{"compound": "L12 NbRu3", "space_group": "Pm-3m", "system": "V substituting for Nb, 1 in 8", "method": "AM05", "N(E) within ~0.4 eV of E_F [states/eV per atom]": 1.109}
{"compound": "La₅CoAu₂", "space_group": "#55", "method": "HSE06 hybrid DFT", "N(E) within ~0.4 eV of E_F [states/eV per atom]": 0.827}
{"compound": "ZrNb3C3", "space_group": "R3m", "system": "Ti substituting for Zr, 1 in 4", "method": "HSE06 hybrid DFT", "N(E) within ~0.4 eV of E_F [states/eV per atom]": 0.447}
{"compound": "Y4GaTeSe2", "space_group": "P2/m", "method": "HSE03", "N(E) within ~0.4 eV of E_F [states/eV per atom]": 0.331}
{"compound": "Fe₃Co₄Ge₂", "space_group": "#164", "system": "In_Ge, 1 in every 8 substituted", "method": "DFT (PBEsol)", "N(E) within ~0.4 eV of E_F [states/eV per atom]": 0.799, "spin polarization near E_F [%]": -45.41, "total spin magnetic moment of the cell [μ_B]": 50.11, "maximum spin magnetic moment on a single atom [μ_B]": 2.797}
{"compound": "CaNi₄Sn₂", "space_group": "#140", "method": "r²SCAN+rVV10", "N(E) within ~0.4 eV of E_F [states/eV per atom]": 0.645}
{"compound": "SrCaAu2In2", "space_group": "C2/m", "method": "DFT (PBEsol)", "N(E) within ~0.4 eV of E_F [states/eV per atom]": 0.547}
{"compound": "Y₅Ir₂Ga", "space_group": "#69", "system": "Hf_Y (3-fold site), 1 in every 20 substituted", "method": "DFT (PBEsol)", "N(E) within ~0.4 eV of E_F [states/eV per atom]": 0.928}
{"compound": "Nb3Te", "space_group": "Pm-3n", "system": "As substituting for Nb, 2.08% As", "method": "r²SCAN+SOC", "N(E) within ~0.4 eV of E_F [states/eV per atom]": 0.524}
{"compound": "LaZnAl₂Si", "space_group": "#107", "system": "Si_Zn[0], 25 atoms/cell", "method": "BEEF-vdW", "N(E) within ~0.4 eV of E_F [states/eV per atom]": 0.444}
{"compound": "ZrPd₂Sb", "space_group": "#194", "system": "As_Sb, 1 in every 8 substituted", "method": "HSE12s", "N(E) within ~0.4 eV of E_F [states/eV per atom]": 0.437}
{"compound": "1T-SiTe2", "space_group": "P-3m1", "method": "DFT (PBEsol)", "N(E) within ~0.4 eV of E_F [states/eV per atom]": 0.452}
{"compound": "Sr₅Ga₂Sb", "space_group": "#69", "method": "optB86b-vdW", "N(E) within ~0.4 eV of E_F [states/eV per atom]": 0.846}
{"compound": "Ti₆Al₇", "space_group": "#166", "system": "Ge_Al (6-fold site), 1 in every 28 substituted", "method": "TM", "N(E) within ~0.4 eV of E_F [states/eV per atom]": 0.634}
{"compound": "Ca₂SnBiO₆", "space_group": "#146", "system": "Va_Ca[0] (site 1 of 2), 30 atoms/cell", "method": "DFT (PBEsol)", "N(E) within ~0.4 eV of E_F [states/eV per atom]": 0.121}
{"compound": "Ti₃ZnCN", "space_group": "#164", "method": "vdW-DF2", "N(E) within ~0.4 eV of E_F [states/eV per atom]": 0.514}
{"compound": "Heusler FeCo₂Ga", "system": "Cr_Fe, 12.5% Cr substitution", "method": "r2SCAN meta-GGA", "N(E) within ~0.4 eV of E_F [states/eV per atom]": 0.475, "spin polarization near E_F [%]": -3.97, "total spin magnetic moment of the cell [μ_B]": 39.14, "maximum spin magnetic moment on a single atom [μ_B]": 2.904}
{"compound": "Hf3ZrO", "space_group": "Pm-3m", "system": "S substituting for O, 1 in 8", "method": "r2SCAN meta-GGA", "N(E) within ~0.4 eV of E_F [states/eV per atom]": 0.678}
{"compound": "SrMgIrGe₂", "space_group": "#119", "system": "Pb_Ge, 1 in every 10 substituted", "method": "vdW-DF2", "N(E) within ~0.4 eV of E_F [states/eV per atom]": 0.559}
{"compound": "Co₃AgCu₃", "space_group": "#186", "method": "TM", "N(E) within ~0.4 eV of E_F [states/eV per atom]": 0.605, "spin polarization near E_F [%]": -47.62, "maximum spin magnetic moment on a single atom [μ_B]": 1.728}
{"compound": "Zr3Nb2MoN6", "space_group": "P-6m2", "system": "O substituting for N (site 2 of 3), 4.17% O", "method": "r2SCAN meta-GGA", "N(E) within ~0.4 eV of E_F [states/eV per atom]": 0.419}
{"compound": "Y₂PtNi₃Si₄", "space_group": "#115", "method": "r²SCAN+rVV10", "N(E) within ~0.4 eV of E_F [states/eV per atom]": 0.439}
{"compound": "FeGa₄Al", "space_group": "#140", "system": "In_Al, 1 in every 4 substituted", "method": "AM05", "N(E) within ~0.4 eV of E_F [states/eV per atom]": 0.629}
{"compound": "ZrV₂Te₆", "system": "Bi_Te (next to 2 V and 1 Zr) in a sheet, 1 in every 18 substituted", "method": "DFT (PBEsol)", "N(E) within ~0.4 eV of E_F [states/eV per atom]": 0.687, "spin polarization near E_F [%]": 7.85, "maximum spin magnetic moment on a single atom [μ_B]": 1.063}